First-principles data

Compound & Functional & Remark & Threshold voltage shift [V] & Thickness increment Δt [Å] & Formation energy E$_{f}$ per cation (crystalline oxide reference) [eV] \\
\hline
stack with a mixed oxide of lutetium (50%) and yttrium (50%) between amorphous SiO$_{2}$ and amorphous HfO$_{2}$ & r²SCAN & a learned potential made the glass & -0.373 & 2.51 & 0.069 \\
amorphous SiO2/HfO2 with an oxide layer of 50% Sc and 50% Zr & r²SCAN & a learned potential made the glass & -0.010 & 2.40 & 0.339 \\
amorphous SiO2/HfO2 with an oxide layer of 75% Ce and 25% Zr & r²SCAN & a learned potential made the glass & -0.369 & 2.93 & 0.478 \\
amorphous SiO2/HfO2 with an oxide layer of 75% Tb and 25% Mg & r²SCAN & a learned potential made the glass & -0.389 & 2.32 & -0.027 \\
stack with a mixed oxide of germanium (50%) and lanthanum (50%) between amorphous SiO$_{2}$ and amorphous HfO$_{2}$ & r²SCAN & a learned potential made the glass & -0.325 & 2.82 & -0.192 \\
amorphous SiO2/HfO2 with an oxide layer of 75% Ba and 25% Al & r²SCAN & a learned potential made the glass & -1.10 & 2.83 & -1.11 \\
stack with a mixed oxide of holmium (50%) and indium (50%) between amorphous SiO$_{2}$ and amorphous HfO$_{2}$ & r²SCAN & a learned potential made the glass & -0.229 & 2.45 & 0.203 \\
stack with a mixed oxide of lithium (50%) and scandium (50%) between amorphous SiO$_{2}$ and amorphous HfO$_{2}$ & r²SCAN & a learned potential made the glass & -0.654 & 1.52 & -0.225 \\